Calculated properties

reaction 3 WOF4(g) + 3/2 (CH3)2NNH2(g) → W(s) + 2 WF6(g) + 3 CO(g) + 6 H2(g) + 3/2 N2(g) by CCSD(T) with measured sublimation enthalpies -> ΔH(298 K) of reaction 3.70 eV
reaction Sc(MeCp)3(g) + SiH3CH3(g) → ScSi(s) + 3 cyclo[C(CH2)CHCHCHCH](g) + 5/2 H2(g) + CH4(g) by ωB97M-V with measured sublimation enthalpies and rev-vdW-DF2's formation energy of the solid (remark: this method missed its lab check) -> ΔH(298 K) of reaction 5.18 eV